* amorphous Hf0.5Mg0.28Zr0.22O1.72: r2SCAN+rVV10 (remark: a learned potential made the glass) high-frequency dielectric constant 4.13, total static dielectric constant 19.5
* amorphous Sb0.43Se0.26Te0.17Ge0.14: DFT-r2SCAN (remark: a learned potential made the glass) static relative permittivity εr 30.231
* amorphous Sb0.36Se0.33Ge0.31: r2SCAN with HSE06's shift (remark: a learned potential made the glass; this method failed a lab check: Tauc gap, between like materials) theoretical Tauc bandgap Eg 0.291 eV
* amorphous Ta0.9Ti0.1O2.45: r2SCAN+rVV10 (remark: a learned potential made the glass) Cahill-Pohl minimum thermal conductivity at 300 K 0.77 W/m-K, Cahill minimum lattice thermal conductivity κ_min at high temperature 0.83 W/m-K, longitudinal sound velocity 4.02 km/s, vT 2.27 km/s